[HSEsol] CoS2 (space group Pa-3) (remark: in the listed cell's axes, as a mean over any domains of the calculated Pbca structure): elastic stiffness constant C11 = 251 GPa, elastic stiffness constant C12 = 45.6 GPa, elastic stiffness constant C13 = 45.6 GPa, elastic stiffness constant C33 = 251 GPa, elastic stiffness constant C44 = 83.0 GPa, elastic stiffness constant C66 = 83.0 GPa
[DFT (PBE)] K₃CdB₅O₁₀ (space group P2₁/c, monoclinic) (remark: it relaxed far from the starting structure): cell parameter a = 7.782 Å, lattice constant b = 19.613 Å, lattice parameter c = 8.568 Å, angle β between lattice vectors a and c = 119.41 °